First-principles data

HfGe2(0001) surface [P6_222], 21.0 Å thick layer by DFT-PBEsol => WF 3.84 eV
Sc4Zn3Si(10-10) surface [R-3m], 5.4 Å thick layer by DFT (r2SCAN) => WF 3.43 eV
Pd2Au6Al [C2/m], (110) surface, 5.8 Å film by DFT-PBEsol => WF 4.89 eV
ScRhAu2(100) surface [I4/mmm], 7.8 Å thick layer by hybrid DFT (HSE06) => WF 4.21 eV
TaRh3, thin film exposing the (0001) face, about 11 Å thick, with cobalt in place of the outermost rhodium by hybrid DFT (HSE06) => WF 4.88 eV
Ti3Zn2O(001) surface [P4_132], 10.1 Å thick layer by DFT (r2SCAN) => WF 3.72 eV
Sc2C(10-10) surface [P-3m1], 8.5 Å thick layer by hybrid DFT (HSE06) => WF 2.79 eV
Mg5CdS6, thin film exposing the (010) face, parent-cubic {110} orientation, thickness of about 11 Å, with replacement of the outermost sulfur by tellurium by DFT (LDA) (remark: doubtful) => WF 4.17 eV